Holes in orthorhombic VO₂F (#62) was studied in HSE06 + SOC, where its highest power factor normalised by the relaxation time at 300 K equals 19 ×10¹⁰ W/(m K² s), its highest power factor normalised by the relaxation time at 600 K equals 36 ×10¹⁰ W/(m K² s) and its highest power factor normalised by the relaxation time at 900 K equals 47 ×10¹⁰ W/(m K² s). Within r²SCAN+rVV10, 1T-SnSe₂ (temp. 300 K) is found to have a median MFP of heat-carrying phonons of 31 nm, a median vg (heat carriers) of 2.3 km/s and a τ_median of heat-conducting phonons of 11 ps. Within HSE06 + SOC, conduction-band electrons in monoclinic GeNb₂O₆ (#9) is found to have an absolute Seebeck coefficient S(T = 600 K) at doping level N = 1e+18 cm⁻³ of -764 μV K⁻¹, an absolute Seebeck coefficient S(T = 600 K) at doping level N = 1e+19 cm⁻³ of -566 μV K⁻¹, an absolute Seebeck coefficient S(T = 600 K) at doping level N = 1e+20 cm⁻³ of -367 μV K⁻¹ and an absolute Seebeck coefficient S(T = 600 K) at doping level N = 1e+21 cm⁻³ of -168 μV K⁻¹. Within r²SCAN, orthorhombic SnZn₂O₄ (#65) is found to have an atomic volume of 11.7 A^3/atom.